DFT results

* MoCu2O4 (Fd-3m, #227): r2SCAN (remark: has imaginary modes) most imaginary phonon frequency -28 cm-1, highest phonon frequency 764 cm-1, highest longitudinal phonon frequency at gamma 748 cm-1
* MoHgO4 (C2/c, #15): r2SCAN highest phonon frequency 960 cm-1, highest longitudinal phonon frequency at gamma 960 cm-1, mean phonon frequency 353 cm-1, Debye temperature of the mean phonon frequency 678 K, widest phonon gap 92 cm-1, zero point energy 65.7 meV/atom
* CrAl3Mg2S8 (R-3m, #166), at a temperature of 300 K: r2SCAN frequency below which heat is carried (50%) 69 cm-1, frequency below which heat is carried (90%) 211 cm-1
* Ag2CaF8 (I422, #97), free holes: r2SCAN + SOC Seebeck coefficient at 600 K (doping 1e+18 per cm³) 811 μV/K, Seebeck coefficient at 600 K (doping 1e+19 per cm³) 613 μV/K, Seebeck coefficient at 600 K (doping 1e+20 per cm³) 416 μV/K, Seebeck coefficient at 600 K (doping 1e+21 per cm³) 228 μV/K